*HCHO → *CH2 + *O over Rh(211) was studied in harmonic transition-state theory on rev-vdW-DF2 (remark: this method missed its lab check on barriers), where its log10 of the forward rate constant in s⁻¹ at 200 °C equals 3.0, its log10 of the forward rate constant in s⁻¹ at 300 °C equals 4.6, its log10 of the forward rate constant in s⁻¹ at 400 °C equals 5.8, its log10 of the reverse reaction rate per site in s⁻¹ at unit coverages and 300 °C equals 1.7 and its log10 of the reactive uptake coefficient per gas-surface collision at T = 300 °C equals -0.2. Within harmonic transition-state theory on rev-vdW-DF2, the reaction SiF2CH3* → CH3* + SiF2* on Si-terminated C54-TiSi2(111) (remark: this method missed its lab check on barriers) is found to have a log10 of the forward rate constant in s⁻¹ at 200 °C of 4.4, a log10 of the forward rate constant in s⁻¹ at 300 °C of 5.8, a log10 of the forward rate constant in s⁻¹ at 400 °C of 6.7 and a log10 of the reverse reaction rate per site in s⁻¹ at unit coverages and 300 °C of 8.7. Within harmonic transition-state theory on optB88-vdW//rev-vdW-DF2, cyclo[C(CH(CH2)(CH3))CHCC(CH3)(O)CHCH]* + O* → cyclo[C(CH(CH2)2)CHCC(CH3)(O)CHCH]* + OH* on Ru(10-15) (remark: the same calculation in rev-vdW-DF2 missed its lab check on barriers) is found to have a lg(k_f/s⁻¹) at 200 °C, site-normalised, unit coverages of -6.3, a lg(k_f/s⁻¹) at 300 °C, site-normalised, unit coverages of -3.0, a lg(k_f/s⁻¹) at 400 °C, site-normalised, unit coverages of -0.8 and a log10 of the reverse reaction rate per site in s⁻¹ at unit coverages and 300 °C of 1.1. *CH3C(N)CHO → *CH3C(N)CO + *H over Cu(111) was studied in harmonic transition-state theory on rev-vdW-DF2 (remark: this method missed its lab check on barriers), where its log10 of the forward rate constant in s⁻¹ at 200 °C equals 4.1, its log10 of the forward rate constant in s⁻¹ at 300 °C equals 5.7, its log10 of the forward rate constant in s⁻¹ at 400 °C equals 6.9 and its log10 of the reverse reaction rate per site in s⁻¹ at unit coverages and 300 °C equals 9.9. Within harmonic transition-state theory on r2SCAN+rVV10//rev-vdW-DF2, O transfer from adsorbed cyclo[CH(O)CH2CH2CHCHCH] to the Mo(110) surface to form adsorbed chd (chd: 1,3-cyclohexadiene) (remark: the same calculation in rev-vdW-DF2 missed its lab check on barriers) is found to have a log10 of the forward rate constant in s⁻¹ at 200 °C of 9.6, a log10 of the forward rate constant in s⁻¹ at 300 °C of 10.3, a log10 of the forward rate constant in s⁻¹ at 400 °C of 10.8 and a log10 of the reverse reaction rate per site in s⁻¹ at unit coverages and 300 °C of -3.1. Within harmonic transition-state theory on r2SCAN+rVV10//rev-vdW-DF2, the reaction Ir(hfac)(CO)2* + H* → Ir(CO)2* + Hhfac* on Ir(111) (Hhfac: hexafluoroacetylacetone (enol), hfac: hexafluoroacetylacetonate) (remark: the same calculation in rev-vdW-DF2 missed its lab check on barriers; the saddle is only one stage's, and another may be higher; DFT didn't follow the whole path) is found to have a lg(k_f/s⁻¹) at 200 °C, site-normalised, unit coverages of 1.6, a lg(k_f/s⁻¹) at 300 °C, site-normalised, unit coverages of 3.6, a lg(k_f/s⁻¹) at 400 °C, site-normalised, unit coverages of 5.0 and a log10 of the reverse reaction rate per site in s⁻¹ at unit coverages and 300 °C of 5.2. Within harmonic transition-state theory on rev-vdW-DF2, the dissociation of adsorbed SiBrCH3 into adsorbed CH3 and SiBr on the Si-terminated (112) surface of tetragonal MoSi2 (remark: this method missed its lab check on barriers; the surface itself rearranges) is found to have a log10 of the forward rate constant in s⁻¹ at 200 °C of 0.4, a log10 of the forward rate constant in s⁻¹ at 300 °C of 2.5, a log10 of the forward rate constant in s⁻¹ at 400 °C of 4.0 and a log10 of the reverse reaction rate per site in s⁻¹ at unit coverages and 300 °C of 1.0. Within harmonic transition-state theory on r2SCAN+rVV10//rev-vdW-DF2, the splitting of surface-bound MoOBr2 into surface-bound MoOBr and one bromine adatom on the (001) face of beta-Mo2N terminated by molybdenum and nitrogen (remark: the same calculation in rev-vdW-DF2 missed its lab check on barriers) is found to have a log10 of the forward rate constant in s⁻¹ at 200 °C of 9.3, a log10 of the forward rate constant in s⁻¹ at 300 °C of 9.9, a log10 of the forward rate constant in s⁻¹ at 400 °C of 10.3 and a log10 of the reverse reaction rate per site in s⁻¹ at unit coverages and 300 °C of 1.0. the reaction SiH2SiH2* → 2 SiH2* on Si-terminated MnP-type RhSi(011) (axes b < a < c) was studied in harmonic transition-state theory on RPBE//rev-vdW-DF2, where its log10 of the forward rate constant in s⁻¹ at 200 °C equals 7.8, its log10 of the forward rate constant in s⁻¹ at 300 °C equals 8.8, its log10 of the forward rate constant in s⁻¹ at 400 °C equals 9.5 and its log10 of the reverse reaction rate per site in s⁻¹ at unit coverages and 300 °C equals 6.4. SiHCl2* → SiCl2* + H* on the Si-terminated TaSi2(10-12) surface was studied in harmonic transition-state theory on RPBE//rev-vdW-DF2, where its log10 of the forward rate constant in s⁻¹ at 200 °C equals 11.3, its log10 of the forward rate constant in s⁻¹ at 300 °C equals 11.7, its log10 of the forward rate constant in s⁻¹ at 400 °C equals 11.9 and its log10 of the reverse reaction rate per site in s⁻¹ at unit coverages and 300 °C equals 9.9. Within harmonic transition-state theory on r2SCAN+rVV10//rev-vdW-DF2, AlH(CH3)2F* → Al(CH3)2F* + H* on the Al-terminated Al3Ta(110) surface (remark: the same calculation in rev-vdW-DF2 missed its lab check on barriers; an earlier saddle may be higher; no saddle was found on the path) is found to have a log10 of the forward rate constant in s⁻¹ at 200 °C of 11.0, a log10 of the forward rate constant in s⁻¹ at 300 °C of 11.2 and a log10 of the forward rate constant in s⁻¹ at 400 °C of 11.3.